First-principles data

MgO [Fm-3m], B migration by the interstitial mechanism, path: the lowest for long-range travel, charge -1
functional: DFT (r2SCAN)
remark: the supercell may bias an open shell's anisotropy; not checked against measurements
lowest eigenvalue of the saddle-point elastic dipole tensor relative to the orientation-averaged ground state (positive for lattice expansion): -8.2 eV
intermediate principal value of the saddle-point elastic dipole tensor relative to the orientation-averaged ground state (positive = expansive): 0.9 eV
maximum eigenvalue of the elastic dipole difference P_saddle − ⟨Pgs⟩, with ⟨ ⟩ the average over orientations (positive = expansive): 14.7 eV

diamond-cubic Ge [Fd-3m], Sn migration by the interstitial mechanism, path: the lowest for long-range travel, charge +2
functional: DFT (r2SCAN)
remark: a rival form or path lies close; this method missed its lab check
lowest eigenvalue of the saddle-point elastic dipole tensor relative to the orientation-averaged ground state (positive for lattice expansion): -2.1 eV
intermediate principal value of the saddle-point elastic dipole tensor relative to the orientation-averaged ground state (positive = expansive): -2.1 eV
maximum eigenvalue of the elastic dipole difference P_saddle − ⟨Pgs⟩, with ⟨ ⟩ the average over orientations (positive = expansive): 4.5 eV

4H-SiC [P63mc], N migration by the vacancy mechanism, path: the lowest for long-range travel within one plane, on C's site, paired with a vacancy of C, charge -1
functional: hybrid DFT (HSE06)
remark: a rival form or path lies close; not checked against measurements
lowest eigenvalue of the saddle-point elastic dipole tensor relative to the orientation-averaged ground state (positive for lattice expansion): -17.4 eV
intermediate principal value of the saddle-point elastic dipole tensor relative to the orientation-averaged ground state (positive = expansive): 11.7 eV
maximum eigenvalue of the elastic dipole difference P_saddle − ⟨Pgs⟩, with ⟨ ⟩ the average over orientations (positive = expansive): 22.8 eV

diamond cubic Si [Fd-3m], Cu migration by the interstitial mechanism, path: the lowest for long-range travel, charge +1
functional: hybrid DFT (HSE06)
remark: the same calculation in r2SCAN missed its lab check
lowest eigenvalue of the saddle-point elastic dipole tensor relative to the orientation-averaged ground state (positive for lattice expansion): 1.5 eV
intermediate principal value of the saddle-point elastic dipole tensor relative to the orientation-averaged ground state (positive = expansive): 2.4 eV
maximum eigenvalue of the elastic dipole difference P_saddle − ⟨Pgs⟩, with ⟨ ⟩ the average over orientations (positive = expansive): 2.4 eV

beta-Si3N4 [P63/m], In migration by the interstitial mechanism, path: the lowest for long-range travel along one line, charge +1
functional: DFT (r2SCAN)
remark: not checked against measurements
lowest eigenvalue of the saddle-point elastic dipole tensor relative to the orientation-averaged ground state (positive for lattice expansion): -0.4 eV
intermediate principal value of the saddle-point elastic dipole tensor relative to the orientation-averaged ground state (positive = expansive): 0.2 eV
maximum eigenvalue of the elastic dipole difference P_saddle − ⟨Pgs⟩, with ⟨ ⟩ the average over orientations (positive = expansive): 0.2 eV

wurtzite GaN [P63mc], O migration by the interstitial mechanism, path: the lowest for long-range travel within one plane, charge 0
functional: hybrid DFT (HSE06)
remark: a rival form or path lies close; not checked against measurements
lowest eigenvalue of the saddle-point elastic dipole tensor relative to the orientation-averaged ground state (positive for lattice expansion): -9.4 eV
intermediate principal value of the saddle-point elastic dipole tensor relative to the orientation-averaged ground state (positive = expansive): 2.2 eV
maximum eigenvalue of the elastic dipole difference P_saddle − ⟨Pgs⟩, with ⟨ ⟩ the average over orientations (positive = expansive): 6.2 eV

ordered Hf0.5Zr0.5O2 [Pc, #7], Zn hopping between interstitial positions, an ordered alloy, path: the lowest for long-range travel along one line, charge 0
functional: DFT-PBEsol
remark: a rival form or path lies close; not checked against measurements
lowest eigenvalue of the saddle-point elastic dipole tensor relative to the orientation-averaged ground state (positive for lattice expansion): -1.9 eV
intermediate principal value of the saddle-point elastic dipole tensor relative to the orientation-averaged ground state (positive = expansive): 4.3 eV
maximum eigenvalue of the elastic dipole difference P_saddle − ⟨Pgs⟩, with ⟨ ⟩ the average over orientations (positive = expansive): 12.3 eV

CuAu-I ordered In0.5Ga0.5As, H hopping between interstitial positions, an ordered alloy, path: the lowest for long-range travel along one line, charge +1
functional: DFT (r2SCAN)
remark: a rival form or path lies close; not checked against measurements
lowest eigenvalue of the saddle-point elastic dipole tensor relative to the orientation-averaged ground state (positive for lattice expansion): -8.0 eV
intermediate principal value of the saddle-point elastic dipole tensor relative to the orientation-averaged ground state (positive = expansive): -1.2 eV
maximum eigenvalue of the elastic dipole difference P_saddle − ⟨Pgs⟩, with ⟨ ⟩ the average over orientations (positive = expansive): -0.9 eV

anatase TiO2 [I41/amd], Ga migration by the interstitial mechanism, path: the lowest for long-range travel, charge +3
functional: DFT-PBEsol
remark: not checked against measurements
lowest eigenvalue of the saddle-point elastic dipole tensor relative to the orientation-averaged ground state (positive for lattice expansion): -6.2 eV
intermediate principal value of the saddle-point elastic dipole tensor relative to the orientation-averaged ground state (positive = expansive): 1.0 eV
maximum eigenvalue of the elastic dipole difference P_saddle − ⟨Pgs⟩, with ⟨ ⟩ the average over orientations (positive = expansive): 4.1 eV

hexagonal La2O3 [P-3m1, #164], Zn hopping between interstitial positions, path: the lowest for long-range travel within one plane, charge 0
functional: DFT-PBEsol
remark: not checked against measurements
lowest eigenvalue of the saddle-point elastic dipole tensor relative to the orientation-averaged ground state (positive for lattice expansion): 2.2 eV
intermediate principal value of the saddle-point elastic dipole tensor relative to the orientation-averaged ground state (positive = expansive): 10.8 eV
maximum eigenvalue of the elastic dipole difference P_saddle − ⟨Pgs⟩, with ⟨ ⟩ the average over orientations (positive = expansive): 24.7 eV

Ag [Fm-3m], Ni migration by the vacancy mechanism, path: the lowest for long-range travel, on Ag's site, paired with a vacancy of Ag
functional: DFT-PBEsol
remark: a rival form or path lies close; this method missed its lab check
lowest eigenvalue of the saddle-point elastic dipole tensor relative to the orientation-averaged ground state (positive for lattice expansion): -0.2 eV
intermediate principal value of the saddle-point elastic dipole tensor relative to the orientation-averaged ground state (positive = expansive): 1.6 eV
maximum eigenvalue of the elastic dipole difference P_saddle − ⟨Pgs⟩, with ⟨ ⟩ the average over orientations (positive = expansive): 5.8 eV

β-Ga2O3, vacancy-assisted diffusion of substitutional Hf on Ga sites, path: the lowest for long-range travel along one line, charge -2
functional: DFT-PBEsol
remark: depends on the cell's size; not checked against measurements
lowest eigenvalue of the saddle-point elastic dipole tensor relative to the orientation-averaged ground state (positive for lattice expansion): -7.2 eV
intermediate principal value of the saddle-point elastic dipole tensor relative to the orientation-averaged ground state (positive = expansive): -0.3 eV
maximum eigenvalue of the elastic dipole difference P_saddle − ⟨Pgs⟩, with ⟨ ⟩ the average over orientations (positive = expansive): 15.3 eV

cubic GaAs, P hopping between interstitial positions, path: the lowest for long-range travel, charge -1
functional: DFT (r2SCAN)
remark: this method missed its lab check
lowest eigenvalue of the saddle-point elastic dipole tensor relative to the orientation-averaged ground state (positive for lattice expansion): -7.2 eV
intermediate principal value of the saddle-point elastic dipole tensor relative to the orientation-averaged ground state (positive = expansive): 3.6 eV
maximum eigenvalue of the elastic dipole difference P_saddle − ⟨Pgs⟩, with ⟨ ⟩ the average over orientations (positive = expansive): 5.2 eV

alpha-Al2O3 [R-3c], Cu migration by the interstitial mechanism, path: the lowest for long-range travel within one plane, charge +1
functional: DFT-PBEsol
remark: not checked against measurements
lowest eigenvalue of the saddle-point elastic dipole tensor relative to the orientation-averaged ground state (positive for lattice expansion): 2.0 eV
intermediate principal value of the saddle-point elastic dipole tensor relative to the orientation-averaged ground state (positive = expansive): 4.9 eV
maximum eigenvalue of the elastic dipole difference P_saddle − ⟨Pgs⟩, with ⟨ ⟩ the average over orientations (positive = expansive): 11.0 eV

monoclinic HfO2 [P21/c], K migration by the interstitial mechanism, path: the lowest for long-range travel along one line, charge +1
functional: DFT-PBEsol
remark: a rival form or path lies close; not checked against measurements
lowest eigenvalue of the saddle-point elastic dipole tensor relative to the orientation-averaged ground state (positive for lattice expansion): -1.2 eV
intermediate principal value of the saddle-point elastic dipole tensor relative to the orientation-averaged ground state (positive = expansive): 14.7 eV
maximum eigenvalue of the elastic dipole difference P_saddle − ⟨Pgs⟩, with ⟨ ⟩ the average over orientations (positive = expansive): 17.0 eV

quartz-type GeO2, N hopping between interstitial positions, path: the lowest for long-range travel, charge -1
functional: DFT-PBEsol
remark: a rival form or path lies close; not checked against measurements
lowest eigenvalue of the saddle-point elastic dipole tensor relative to the orientation-averaged ground state (positive for lattice expansion): -5.8 eV
intermediate principal value of the saddle-point elastic dipole tensor relative to the orientation-averaged ground state (positive = expansive): -2.3 eV
maximum eigenvalue of the elastic dipole difference P_saddle − ⟨Pgs⟩, with ⟨ ⟩ the average over orientations (positive = expansive): 2.0 eV

face-centered cubic Rh, O hopping between interstitial positions, path: the lowest for long-range travel
functional: RPBE
remark: the same calculation in PBEsol missed its lab check
lowest eigenvalue of the saddle-point elastic dipole tensor relative to the orientation-averaged ground state (positive for lattice expansion): -5.0 eV
intermediate principal value of the saddle-point elastic dipole tensor relative to the orientation-averaged ground state (positive = expansive): 4.6 eV
maximum eigenvalue of the elastic dipole difference P_saddle − ⟨Pgs⟩, with ⟨ ⟩ the average over orientations (positive = expansive): 4.6 eV

zinc blende Si0.5Ge0.5, Ar hopping between interstitial positions, an ordered alloy, path: the lowest for long-range travel, charge 0
functional: DFT (r2SCAN)
remark: not checked against measurements
lowest eigenvalue of the saddle-point elastic dipole tensor relative to the orientation-averaged ground state (positive for lattice expansion): -13.5 eV
intermediate principal value of the saddle-point elastic dipole tensor relative to the orientation-averaged ground state (positive = expansive): 8.1 eV
maximum eigenvalue of the elastic dipole difference P_saddle − ⟨Pgs⟩, with ⟨ ⟩ the average over orientations (positive = expansive): 8.1 eV

Cu [Fm-3m, #225], vacancy-assisted diffusion of substitutional Ag on Cu sites, path: the lowest for long-range travel
functional: DFT-PBEsol
remark: this method missed its lab check
lowest eigenvalue of the saddle-point elastic dipole tensor relative to the orientation-averaged ground state (positive for lattice expansion): -1.2 eV
intermediate principal value of the saddle-point elastic dipole tensor relative to the orientation-averaged ground state (positive = expansive): 0.2 eV
maximum eigenvalue of the elastic dipole difference P_saddle − ⟨Pgs⟩, with ⟨ ⟩ the average over orientations (positive = expansive): 6.0 eV

c-BN, F hopping between interstitial positions, path: the lowest for long-range travel, charge +1
functional: DD-r2SCAN
remark: depends on the cell's size; not checked against measurements
lowest eigenvalue of the saddle-point elastic dipole tensor relative to the orientation-averaged ground state (positive for lattice expansion): -15.1 eV
intermediate principal value of the saddle-point elastic dipole tensor relative to the orientation-averaged ground state (positive = expansive): 13.9 eV
maximum eigenvalue of the elastic dipole difference P_saddle − ⟨Pgs⟩, with ⟨ ⟩ the average over orientations (positive = expansive): 22.3 eV

wurtzite AlN [P63mc, #186], W hopping between interstitial positions, path: the lowest for long-range travel within one plane, charge +2
functional: DFT (r2SCAN)
remark: the supercell may bias an open shell's anisotropy; not checked against measurements
lowest eigenvalue of the saddle-point elastic dipole tensor relative to the orientation-averaged ground state (positive for lattice expansion): -0.3 eV
intermediate principal value of the saddle-point elastic dipole tensor relative to the orientation-averaged ground state (positive = expansive): 10.5 eV
maximum eigenvalue of the elastic dipole difference P_saddle − ⟨Pgs⟩, with ⟨ ⟩ the average over orientations (positive = expansive): 15.7 eV

InGaZnO4 [P2/m, #10], H hopping between interstitial positions, with its cations ordered, path: the lowest for long-range travel along one line, charge +1
functional: DFT (r2SCAN)
remark: a rival form or path lies close; not checked against measurements
lowest eigenvalue of the saddle-point elastic dipole tensor relative to the orientation-averaged ground state (positive for lattice expansion): -5.8 eV
intermediate principal value of the saddle-point elastic dipole tensor relative to the orientation-averaged ground state (positive = expansive): -1.5 eV
maximum eigenvalue of the elastic dipole difference P_saddle − ⟨Pgs⟩, with ⟨ ⟩ the average over orientations (positive = expansive): 4.6 eV

α-Ti [P63/mmc], Al migration by the vacancy mechanism, path: the lowest for long-range travel within one plane, on Ti's site, paired with a vacancy of Ti
functional: DFT-PBEsol
remark: a rival form or path lies close; this method missed its lab check
lowest eigenvalue of the saddle-point elastic dipole tensor relative to the orientation-averaged ground state (positive for lattice expansion): -5.3 eV
intermediate principal value of the saddle-point elastic dipole tensor relative to the orientation-averaged ground state (positive = expansive): -1.2 eV
maximum eigenvalue of the elastic dipole difference P_saddle − ⟨Pgs⟩, with ⟨ ⟩ the average over orientations (positive = expansive): 8.7 eV

zincite (ZnO), B hopping between interstitial positions, path: the lowest for long-range travel within one plane, charge +3
functional: DFT-PBEsol
remark: not checked against measurements
lowest eigenvalue of the saddle-point elastic dipole tensor relative to the orientation-averaged ground state (positive for lattice expansion): -6.1 eV
intermediate principal value of the saddle-point elastic dipole tensor relative to the orientation-averaged ground state (positive = expansive): -4.7 eV
maximum eigenvalue of the elastic dipole difference P_saddle − ⟨Pgs⟩, with ⟨ ⟩ the average over orientations (positive = expansive): 0.4 eV